Simulation summary

With r²SCAN, we obtain for tetragonal (P42/nmc) HfO2 co-doped with 6.25 at.% La and 3.12 at.% Mo (cation basis) (0 GPa, Hf29La2MoO64 quasirandom supercell, single configuration) (remark: the same calculation in r2SCAN+rVV10 missed its lab check; the tetragonal cell is distorted, and is tetragonal only on average) a mean strain-clamped static permittivity, electronic plus ionic of 37.1, a smallest principal component of the clamped static dielectric tensor of 22.6, an intermediate principal static dielectric constant at constant strain of 40.1 and an ε_max^S (static, largest principal value) of 48.6.
With LDA, we obtain for polar o-Hf0.5Zr0.5O2 with 3.12% of the cations replaced by Ce (0 GPa, Zr16Hf15CeO64 quasirandom supercell, single configuration) a mean strain-clamped static permittivity, electronic plus ionic of 23.5, a long-axis (a) static dielectric constant, strain-clamped of 20.7, a κ along b (static, fixed strain) of 25.7 and an ε_cc(0) at fixed strain, c being the polar axis of 24.1.
Calculations on t-ZrO2 (space group P42/nmc) with 6.25% Ce placed in adjacent cation planes in turn, the planes perpendicular to b of the polar phase (Zr30Ce2O64 supercell, zero stress) with r²SCAN (remark: the same calculation in r2SCAN+rVV10 missed its lab check) yield a mean strain-clamped static permittivity, electronic plus ionic of 56.4, a smallest principal component of the clamped static dielectric tensor of 19.3, an intermediate principal static dielectric constant at constant strain of 74.0 and an ε_max^S (static, largest principal value) of 75.9.
With r2SCAN+rVV10 with PBEsol's Born charges and ε∞, we obtain for rutile TiO2–SiO2 with (110) superlattice ordering (3 and 1 cation planes in turn, stress-free, space group Pmma, the ideal rutile cell's axes a ≤ b, single domain at 0 K and fixed strain) (remark: this method missed its lab check; functionals give different space groups; undoped rutile TiO2 comes out much too soft) an average static dielectric constant of 99.4, a static dielectric constant perpendicular to the layers of 43.4, a static dielectric constant along a of 56.3, a static relative permittivity along the b axis of 56.3 and a static dielectric constant along c of 186.
Calculations on monoclinic (P21/c) ZrO2 with La on 6.25% of the cation sites and compensating vacancies on 1.56% of the O sites, with the dopants filling adjacent cation planes in turn, normal to the polar phase's c axis (stress-free, Zr30La2O63 cell) with GGA-PBEsol yield a mean strain-clamped static permittivity, electronic plus ionic of 21.2, a smallest principal component of the clamped static dielectric tensor of 17.6, an intermediate principal static dielectric constant at constant strain of 22.0 and an ε_max^S (static, largest principal value) of 23.9.
Calculations on Er-doped tetragonal (P42/nmc) HfO2 with Er on 18.8% of cation sites and compensating vacancies on 4.69% of O sites (0 GPa, Hf26Er6O61 quasirandom supercell, single configuration) with LDA (remark: the same calculation in r2SCAN+rVV10 missed its lab check; the tetragonal cell is distorted, and is tetragonal only on average; the cell is held, and may deform if free; nearer to cubic than to tetragonal) yield a mean strain-clamped static permittivity, electronic plus ionic of 29.3, a smallest principal component of the clamped static dielectric tensor of 24.6, an intermediate principal static dielectric constant at constant strain of 29.4 and an ε_max^S (static, largest principal value) of 33.9.
With r2SCAN+rVV10, we obtain for polar orthorhombic (Pca21) HfO2 with La on 6.25% of the cation sites and compensating vacancies on 1.56% of the O sites ((001) film at -1% biaxial strain, one quasi-random Hf30La2O63 cell) (remark: not checked against measurements) a mean strain-clamped static permittivity, electronic plus ionic of 21.2, a static dielectric constant perpendicular to the film plane at constant strain of 22.7, a mean optical dielectric constant of 4.72, a long-axis (a) static dielectric constant, strain-clamped of 19.0, a κ along b (static, fixed strain) of 22.0 and an ε_cc(0) at fixed strain, c being the polar axis of 22.7.
Calculations on Al-doped m-HfO2 (P21/c), 12.5 cat% Al, with 3.12% compensating O vacancies (-2% biaxial strain relative to the polar phase's (111) plane, lowest-energy orientation for this phase, one Hf28Al4O62 SQS cell) with GGA-PBEsol (remark: not checked against measurements) yield a mean strain-clamped static permittivity, electronic plus ionic of 19.3, a static out-of-plane κ at fixed strain, long axis ≈55° and twofold axis ≈55° from the film normal, normal within its acute angle of 18.9, a mean optical dielectric constant of 4.74, a smallest principal component of the clamped static dielectric tensor of 14.5, an intermediate principal static dielectric constant at constant strain of 19.6 and an ε_max^S (static, largest principal value) of 23.8.